Simulation summary

According to HSE, RbGeBrF3 (space group P1) has a theoretical least direct gap of 4.48 eV.
At the PBEsol, quasi-harmonic to first order level, Hf3Si2 (space group P4/mbm) shows a mean linear thermal expansion at 300 K by PBEsol of 7.3 10⁻⁶/K, a mean linear thermal expansion from 300 to 1000 K by PBEsol of 7.9 10⁻⁶/K and a mean Grüneisen parameter at 300 K by PBEsol of 1.48.
According to HSE, Ba2NI (space group R-3m) has a theoretical least direct gap of 1.92 eV.
At the r²SCAN+rVV10 level, NaPb2NdS4 (space group P4/mmm) shows a volume of 24.7 Å³/atom.
At the r²SCAN+rVV10 level, Li2HgSn (space group Fm-3m) shows a formation energy of -0.35 eV/atom.
At the r²SCAN level, PtSO4 (space group C2/c) shows a density of 5.65 g/cm³, an energy above competing phases of 25 meV/atom and a cohesive energy of 4.29 eV/atom.
At the GGA-PBEsol level, VSe2 (space group P-3m1) shows a formation energy of -0.73 eV/atom.
According to GGA-PBEsol, BaNbO2N (space group P4mm) has a formation energy of -2.35 eV/atom.
At the r²SCAN+rVV10 level, MgPtBi (space group F-43m) shows a volume of 22.2 Å³/atom.
At the at 0 K, r²SCAN level, Th2GeWN6 (space group R3) shows a largest clamped Pockels coefficient r of 20.82 pm/V, a clamped n³r in the best direction of 716.5 pm/V and a largest clamped n³r over the permittivity along the field of 7.31 pm/V.
According to r²SCAN, ScTaTcCo (space group F-43m) has a volume of 15.4 Å³/atom.
At the r²SCAN level, tetragonal AgI shows an electronic permittivity of 5.10. As measured, AgI (zinc blende, F-43m) has an electronic permittivity of 4.72.